DFT results

1. Rh₆VTi₅(001) surface (Immm, no. 71), 6.0 Å thick layer: PET-OMAD-S (machine-learned potential) surface energy 2.2 J m⁻²